With r²SCAN+rVV10, we obtain for a free-standing (112) slab of tetragonal (P42/nmc) HfO2 with 8 cation layers (orientation given in the axes of a 3.6 × 3.6 × 5.2 Å cell, both faces clean) (remark: not checked against measurements; it may have no barrier to the lower form; only metastable) an ECN of cation layer 7 from the higher-vacuum-level face of 6.6 and an ECN of cation layer 8 from the higher-vacuum-level face of 5.2. Calculations on a free-standing (101) film of 8 cation layers cut from polar orthorhombic (Pca21) Hf0.5Zr0.5O2 (polar axis c, Hf and Zr in alternate planes, with 3 × (O replaced by NH) on each face per 37 Å² cell) with r²SCAN+rVV10 (remark: not checked against measurements; it may have no barrier to the lower form; only metastable) yield an effective coordination number CN_eff for cation plane 7, starting from the surface with positive polarization charge of 6.3 and an effective coordination number CN_eff for cation plane 8, starting from the surface with positive polarization charge of 5.0.